Relaxed structures from a DFT study of O on P's site at the P core of the perfect 60° dislocation in InP (F-43m)

They can include metastable forms and reference structures, such as a clean host or a free molecule. Learned potentials proposed many of the starting structures, and made any amorphous part.

The defect in the dipole's cell (In288OP287), relaxed in r2SCAN:
576
Lattice="19.6787 -20.5315 -0.9592 23.5939 20.5315 0.4259 0 0 16.707" pbc="T T T"
P 23.927 -3.848 -0.061
In 19.053 -2.981 -0.065
In 26.34 -2.99 -0.055
P 16.707 -3.885 0.038
P 21.711 -7.257 0.124
P 29.09 -7.188 0.139
In 24.118 -6.408 0.092
P 31.576 -3.565 0.095
P 21.515 -17.532 0.209
In 23.969 -16.655 0.2
P 24.135 -14.09 0.224
In 26.58 -13.254 0.232
P 26.641 -10.669 0.194
In 21.778 -9.818 0.2
In 29.076 -9.8 0.22
In 16.908 -6.427 0.206
In 31.519 -6.221 0.195
In 16.805 -16.681 0.269
P 16.948 -14.126 0.336
In 19.343 -13.243 0.262
P 19.378 -10.686 0.26
In 12.042 -3.156 0.349
In 14.62 -9.85 0.397
P 14.548 -7.315 0.409
In 34.205 -2.891 0.411
P 12.241 -10.71 0.533
In 9.837 -6.585 0.64
P 42.158 -0.465 0.581
In 37.477 0.437 0.615
P 35.005 -0.411 0.692
P 7.424 -7.308 0.763
P 9.775 -4.073 0.795
P 38 2.96 0.769
In 5.399 -2.921 0.912
In 33.444 4.067 0.94
In 35.854 7.303 0.888
P 33.437 6.574 1.001
P 6.176 -0.443 1.092
In 8.736 0.36 1.131
In 1.34 0.464 1.101
P 31.087 3.182 1.069
In 31.021 10.701 1.104
P 9.213 2.903 1.206
In 28.658 7.359 1.174
P 28.624 9.885 1.206
In 11.764 3.644 1.328
P 11.769 6.267 1.267
P 26.309 6.427 1.303
In 14.189 7.208 1.327
P 14.208 9.821 1.26
P 21.482 9.807 1.342
In 16.644 10.67 1.326
In 23.881 10.693 1.305
P 16.729 13.254 1.328
P 23.959 13.251 1.342
In 26.354 14.158 1.291
In 26.441 3.881 1.357
P 19.101 6.375 1.386
In 21.507 7.244 1.37
In 19.175 14.093 1.366
P 19.413 16.656 1.434
P 26.58 16.709 1.384
In 21.871 17.547 1.435
P 14.808 -0.584 1.481
P 16.827 2.935 1.455
P 24.099 2.959 1.47
In 19.244 3.81 1.476
In 17.2 0.387 1.604
P 22.147 -0.465 1.72
P 29.314 -0.418 1.718
In 24.515 0.426 1.711
P 20.276 -3.852 2.043
In 22.66 -2.991 2.002
In 31.421 0.855 2.024
P 27.675 -3.801 2.069
In 15.492 -3.029 2.105
In 30.121 -2.896 2.122
P 25.373 -7.243 2.193
In 20.489 -6.404 2.206
In 27.797 -6.378 2.211
P 17.935 -17.57 2.347
In 20.353 -16.661 2.302
P 20.522 -14.102 2.344
In 22.938 -13.233 2.314
P 22.99 -10.667 2.29
P 30.277 -10.719 2.323
In 25.412 -9.817 2.275
P 18.109 -7.278 2.294
P 32.732 -7.161 2.307
In 15.803 -13.237 2.435
In 18.19 -9.827 2.352
P 15.806 -10.696 2.471
In 13.346 -6.464 2.498
In 35.205 -6.386 2.454
P 13.188 -3.923 2.482
P 35.399 -3.807 2.506
In 11.044 -9.906 2.635
In 37.917 -2.994 2.567
P 11.008 -7.393 2.708
P 38.574 -0.485 2.695
In 41.028 0.429 2.675
In 34.051 0.683 2.821
In 6.287 -6.433 2.871
In 8.778 -3.143 2.95
In 36.947 3.921 2.87
P 6.385 -3.896 2.997
P 34.554 3.167 3.006
P 37.01 6.449 2.961
In 32.254 7.378 3.104
P 2.508 -0.429 3.167
In 4.996 0.456 3.181
P 5.481 2.996 3.244
In 29.911 4.047 3.169
P 29.864 6.557 3.249
P 32.215 9.892 3.176
P 9.583 -0.719 3.301
In 7.98 3.802 3.286
P 8.101 6.385 3.285
In 10.562 7.197 3.346
In 13.006 10.748 3.334
In 27.443 10.729 3.306
P 13.135 2.85 3.415
P 15.45 6.373 3.434
In 25.107 7.281 3.395
P 17.863 9.811 3.421
P 25.066 9.832 3.387
In 20.283 10.668 3.432
P 27.486 13.268 3.369
In 22.787 14.117 3.438
In 13.586 0.28 3.526
P 27.639 3.013 3.45
In 15.551 3.791 3.52
In 22.885 3.837 3.545
P 22.728 6.393 3.46
In 17.874 7.237 3.467
P 20.37 13.234 3.451
P 23.03 16.673 3.512
In 25.454 17.594 3.48
P 20.502 2.963 3.582
P 18.502 -0.463 3.743
P 25.751 -0.47 3.834
In 20.888 0.419 3.766
In 28.071 0.501 3.768
P 23.927 -3.847 4.115
In 19.043 -2.973 4.105
In 26.34 -2.99 4.121
P 16.701 -3.886 4.211
P 21.711 -7.258 4.301
P 29.091 -7.186 4.317
In 24.117 -6.407 4.269
P 31.577 -3.565 4.272
P 21.518 -17.534 4.382
In 16.806 -16.682 4.445
In 23.972 -16.661 4.377
P 24.137 -14.094 4.4
In 26.58 -13.255 4.41
In 19.344 -13.244 4.439
P 19.378 -10.687 4.437
P 26.642 -10.669 4.371
In 21.778 -9.819 4.377
In 29.077 -9.798 4.399
In 16.906 -6.426 4.38
In 31.52 -6.22 4.372
P 16.949 -14.127 4.512
P 11.455 -0.642 4.471
In 14.616 -9.843 4.565
P 14.543 -7.308 4.568
In 12.067 -3.096 4.638
In 34.206 -2.89 4.588
P 12.239 -10.708 4.706
P 42.169 -0.465 4.75
In 9.82 -6.619 4.819
In 37.479 0.436 4.792
P 7.407 -7.331 4.941
P 35.007 -0.411 4.869
P 38.001 2.959 4.945
P 9.808 -4.13 4.986
In 5.359 -2.93 5.105
In 33.443 4.067 5.116
In 35.853 7.305 5.063
P 31.087 3.181 5.245
P 33.436 6.574 5.176
P 6.061 -0.447 5.309
In 8.574 0.409 5.338
In 1.355 0.46 5.26
In 31.012 10.684 5.282
P 9.214 2.914 5.378
P 11.772 6.264 5.443
In 28.654 7.351 5.351
P 14.209 9.83 5.438
P 28.615 9.876 5.382
In 11.794 3.624 5.479
In 26.439 3.879 5.533
P 26.305 6.424 5.479
In 14.188 7.218 5.506
In 21.519 7.254 5.548
P 21.486 9.814 5.519
In 16.646 10.677 5.504
In 23.883 10.695 5.483
P 16.73 13.26 5.505
P 23.954 13.251 5.52
In 19.178 14.097 5.542
In 26.346 14.154 5.471
P 16.858 2.961 5.632
P 24.098 2.959 5.646
P 19.115 6.393 5.564
P 19.416 16.659 5.609
P 26.55 16.703 5.566
In 21.876 17.548 5.607
P 14.942 -0.546 5.682
In 19.265 3.831 5.656
In 17.282 0.416 5.817
P 22.143 -0.463 5.892
P 29.312 -0.418 5.895
In 24.513 0.425 5.885
P 20.273 -3.85 6.212
P 27.673 -3.801 6.246
In 22.656 -2.988 6.176
In 31.419 0.854 6.2
In 15.509 -3.01 6.288
In 30.119 -2.896 6.298
P 25.372 -7.243 6.37
In 20.486 -6.402 6.381
In 27.796 -6.378 6.388
P 17.936 -17.571 6.524
In 20.355 -16.665 6.478
P 20.522 -14.105 6.521
In 22.939 -13.236 6.49
P 22.99 -10.669 6.467
P 30.278 -10.719 6.5
In 18.188 -9.826 6.528
In 25.412 -9.818 6.453
P 18.107 -7.278 6.469
P 32.733 -7.158 6.485
In 15.802 -13.235 6.608
P 15.803 -10.695 6.64
In 35.206 -6.384 6.631
In 13.362 -6.494 6.683
P 13.235 -3.974 6.688
P 35.402 -3.805 6.683
In 37.92 -2.993 6.743
In 11.045 -9.914 6.814
In 41.038 0.427 6.848
P 11.014 -7.405 6.885
P 38.581 -0.485 6.871
In 6.282 -6.441 7.048
In 34.051 0.682 6.997
In 36.947 3.921 7.046
In 8.772 -3.166 7.098
P 37.009 6.449 7.136
P 6.376 -3.906 7.172
P 34.553 3.166 7.182
In 29.909 4.044 7.346
In 32.252 7.373 7.282
P 9.534 -0.727 7.45
P 2.46 -0.429 7.361
In 4.924 0.466 7.392
P 5.478 2.995 7.425
P 29.862 6.554 7.426
P 32.214 9.886 7.353
In 7.984 3.804 7.462
P 8.102 6.387 7.464
In 10.566 7.195 7.518
In 27.442 10.726 7.484
In 13.006 10.751 7.512
P 27.48 13.264 7.547
In 13.556 0.27 7.633
P 13.139 2.847 7.583
P 27.636 3.012 7.628
P 15.451 6.373 7.608
P 22.732 6.397 7.639
In 17.873 7.239 7.642
In 25.11 7.282 7.573
P 17.862 9.813 7.598
P 25.065 9.832 7.565
In 20.282 10.669 7.609
P 20.366 13.234 7.629
In 22.782 14.115 7.617
In 15.555 3.789 7.689
In 22.892 3.842 7.724
P 23.017 16.671 7.693
In 25.436 17.59 7.667
P 20.512 2.968 7.762
P 18.546 -0.456 7.946
In 28.066 0.499 7.945
P 25.745 -0.47 8.012
In 20.919 0.427 7.957
P 23.924 -3.846 8.291
In 19.058 -2.973 8.285
In 26.337 -2.989 8.298
In 24.115 -6.406 8.446
P 16.718 -3.882 8.39
P 31.576 -3.565 8.448
P 26.642 -10.671 8.549
P 21.708 -7.256 8.476
P 29.09 -7.189 8.494
P 21.515 -17.535 8.563
In 16.806 -16.682 8.621
In 23.97 -16.661 8.557
P 24.136 -14.093 8.579
In 26.581 -13.258 8.59
In 19.343 -13.244 8.614
P 19.376 -10.687 8.612
In 21.776 -9.818 8.553
In 29.077 -9.802 8.577
In 16.91 -6.422 8.558
In 31.519 -6.22 8.55
P 11.421 -0.639 8.597
P 16.946 -14.125 8.687
In 14.623 -9.859 8.746
P 14.556 -7.33 8.753
In 12.063 -3.09 8.786
In 34.207 -2.89 8.765
P 12.242 -10.715 8.885
P 42.156 -0.466 8.937
In 9.822 -6.62 8.989
P 35.009 -0.412 9.044
In 37.482 0.436 8.966
P 7.409 -7.334 9.116
P 9.806 -4.132 9.148
P 38.001 2.96 9.122
In 35.854 7.299 9.241
In 5.356 -2.934 9.279
In 33.443 4.064 9.293
P 31.086 3.179 9.421
P 33.436 6.571 9.353
P 6.043 -0.45 9.488
In 8.562 0.387 9.505
In 1.337 0.462 9.46
In 28.654 7.349 9.528
In 31.011 10.681 9.458
P 9.21 2.897 9.551
In 11.787 3.614 9.644
P 11.771 6.256 9.617
P 14.208 9.828 9.615
P 28.615 9.873 9.56
In 26.343 14.151 9.649
In 26.439 3.878 9.712
P 19.112 6.391 9.739
P 26.304 6.422 9.658
In 14.185 7.214 9.679
In 21.516 7.252 9.725
P 21.484 9.813 9.697
In 16.645 10.675 9.682
In 23.881 10.693 9.66
P 23.95 13.249 9.698
P 16.728 13.259 9.683
In 19.175 14.095 9.721
P 26.546 16.7 9.745
P 14.927 -0.553 9.833
P 16.853 2.958 9.807
P 24.097 2.959 9.827
In 19.26 3.827 9.831
P 19.411 16.657 9.789
In 21.868 17.547 9.791
In 17.266 0.411 9.989
P 22.146 -0.462 10.088
P 29.312 -0.42 10.071
In 24.515 0.426 10.071
P 20.279 -3.85 10.395
P 27.673 -3.801 10.422
In 22.662 -2.988 10.357
In 31.42 0.851 10.374
P 25.371 -7.243 10.546
In 15.509 -3.002 10.455
In 30.119 -2.896 10.475
P 22.989 -10.667 10.643
In 25.411 -9.818 10.629
P 18.108 -7.278 10.648
In 20.488 -6.402 10.56
In 27.796 -6.378 10.564
P 17.934 -17.57 10.701
In 20.353 -16.662 10.657
P 20.52 -14.103 10.698
In 22.937 -13.233 10.666
P 30.277 -10.729 10.678
In 18.188 -9.826 10.705
P 32.731 -7.163 10.663
In 15.803 -13.239 10.789
P 15.805 -10.699 10.826
In 35.204 -6.388 10.81
P 13.237 -3.979 10.837
In 13.362 -6.498 10.851
P 35.398 -3.808 10.861
In 37.916 -2.995 10.923
In 11.046 -9.917 10.989
In 41.028 0.429 11.032
P 11.014 -7.408 11.057
P 38.574 -0.486 11.05
In 6.281 -6.443 11.221
In 34.051 0.681 11.172
In 36.946 3.92 11.224
P 6.372 -3.91 11.348
In 8.77 -3.179 11.261
P 37.009 6.448 11.316
P 34.553 3.165 11.36
P 2.473 -0.43 11.547
In 29.91 4.043 11.523
In 32.253 7.371 11.458
P 32.215 9.883 11.529
P 9.516 -0.738 11.626
In 4.951 0.456 11.591
P 5.474 2.991 11.605
In 7.978 3.786 11.633
P 8.102 6.372 11.642
P 29.863 6.552 11.603
In 10.565 7.181 11.695
P 25.062 9.828 11.742
In 13.004 10.744 11.69
In 27.439 10.722 11.66
P 27.479 13.26 11.723
In 13.566 0.277 11.788
P 13.129 2.846 11.76
P 27.637 3.011 11.806
P 15.447 6.37 11.785
P 22.725 6.391 11.818
In 17.87 7.234 11.818
In 25.105 7.278 11.751
P 17.86 9.809 11.776
In 20.28 10.666 11.787
P 20.365 13.231 11.807
In 22.781 14.114 11.796
In 25.437 17.592 11.846
P 20.499 2.963 11.942
In 15.545 3.787 11.859
In 22.883 3.836 11.903
P 23.017 16.67 11.872
P 18.507 -0.46 12.135
In 20.89 0.422 12.142
In 28.071 0.499 12.123
P 25.751 -0.471 12.192
P 23.927 -3.847 12.47
In 19.054 -2.974 12.463
In 26.34 -2.991 12.476
In 24.117 -6.407 12.623
P 16.714 -3.885 12.561
P 31.577 -3.567 12.625
P 21.515 -17.533 12.741
In 23.97 -16.657 12.734
P 26.641 -10.672 12.724
In 21.777 -9.818 12.73
P 21.71 -7.257 12.654
P 29.09 -7.189 12.67
In 16.909 -6.425 12.737
In 31.518 -6.222 12.726
P 11.43 -0.656 12.723
In 16.805 -16.682 12.799
P 24.134 -14.09 12.754
In 26.58 -13.258 12.761
In 19.342 -13.243 12.792
P 19.377 -10.686 12.79
In 29.076 -9.802 12.75
P 16.947 -14.126 12.867
In 14.62 -9.853 12.926
P 14.55 -7.319 12.934
In 12.067 -3.103 12.92
In 34.205 -2.891 12.942
P 12.239 -10.709 13.065
P 42.156 -0.466 13.115
In 37.477 0.436 13.145
In 9.824 -6.625 13.161
P 35.004 -0.412 13.222
P 7.411 -7.335 13.288
P 9.815 -4.137 13.313
P 38 2.959 13.299
In 35.853 7.304 13.42
In 5.357 -2.922 13.452
In 33.444 4.066 13.471
P 33.437 6.573 13.532
In 1.338 0.463 13.637
P 31.087 3.182 13.6
In 31.012 10.68 13.632
P 6.105 -0.458 13.678
P 9.202 2.887 13.731
In 28.654 7.349 13.705
P 28.615 9.874 13.736
In 8.692 0.345 13.758
In 11.755 3.592 13.816
P 11.769 6.239 13.799
P 26.304 6.422 13.835
P 14.205 9.816 13.794
In 23.878 10.689 13.838
In 26.346 14.15 13.825
In 26.439 3.877 13.888
P 19.1 6.377 13.917
In 14.18 7.2 13.859
In 21.506 7.243 13.904
P 21.48 9.805 13.874
In 16.641 10.667 13.86
P 23.952 13.246 13.875
P 16.727 13.252 13.861
In 19.173 14.092 13.899
P 26.551 16.699 13.922
P 14.837 -0.573 14.047
P 16.825 2.94 13.986
P 24.097 2.957 14.002
In 19.24 3.812 14.012
P 19.412 16.655 13.967
In 21.87 17.546 13.969
P 29.314 -0.419 14.249
In 17.206 0.393 14.178
In 24.514 0.424 14.245
P 22.145 -0.466 14.258
In 22.659 -2.991 14.534
P 20.276 -3.852 14.572
P 27.674 -3.802 14.599
In 15.528 -3.006 14.631
In 31.42 0.855 14.554
P 25.373 -7.244 14.723
In 20.489 -6.404 14.737
In 27.797 -6.379 14.741
In 30.12 -2.896 14.652
In 20.352 -16.661 14.833
In 22.937 -13.232 14.843
P 22.989 -10.667 14.82
In 25.412 -9.818 14.804
P 18.109 -7.278 14.825
P 32.731 -7.163 14.838
P 17.934 -17.57 14.878
P 20.521 -14.102 14.875
P 30.276 -10.724 14.852
In 18.189 -9.827 14.883
In 15.803 -13.236 14.966
P 15.805 -10.696 15.003
In 13.359 -6.5 15.037
In 35.204 -6.387 14.985
P 13.239 -3.962 14.989
P 35.398 -3.808 15.037
In 37.916 -2.995 15.099
In 11.044 -9.908 15.171
P 11.008 -7.395 15.241
P 38.573 -0.486 15.227
In 41.027 0.429 15.208
In 6.297 -6.433 15.393
In 8.791 -3.127 15.403
In 34.05 0.682 15.351
In 36.947 3.921 15.401
P 6.403 -3.894 15.509
P 34.554 3.166 15.537
P 37.01 6.449 15.492
In 32.254 7.376 15.636
P 2.481 -0.428 15.721
In 4.957 0.459 15.74
In 29.911 4.047 15.701
P 32.215 9.89 15.707
P 9.842 -0.788 15.843
P 5.478 2.995 15.78
In 7.984 3.796 15.813
P 8.1 6.379 15.817
P 29.864 6.556 15.78
In 27.445 10.729 15.837
In 10.561 7.189 15.865
In 25.107 7.281 15.927
P 25.067 9.831 15.918
In 13.004 10.745 15.865
P 27.493 13.269 15.898
In 13.422 0.172 16.03
P 13.025 2.739 15.965
P 27.638 3.012 15.982
In 15.493 3.707 16.048
P 15.416 6.309 15.963
P 22.727 6.391 15.993
In 17.844 7.2 15.996
P 17.848 9.783 15.952
In 20.27 10.653 15.963
P 20.363 13.222 15.983
In 22.78 14.11 15.971
P 23.023 16.668 16.049
In 25.444 17.591 16.023
P 20.501 2.96 16.114
In 22.884 3.836 16.078
O 11.447 -1.032 16.203
P 18.511 -0.469 16.29
In 20.893 0.419 16.309
In 28.071 0.5 16.299
P 25.751 -0.471 16.366
